Simulation summary

With HSE06, we obtain for the complex formed by a substitutional Y impurity at the Zr site and a substitutional Y impurity at the Zr site in monoclinic zirconium(IV) oxide (charge -1, spin 1/2, about C1 symmetry) (remark: this charge is never the stable one) a net spin on all the O atoms of 1.03 electrons, a net spin on all the Y atoms of -0.01 electrons and a net spin on all the Zr atoms of -0.02 electrons.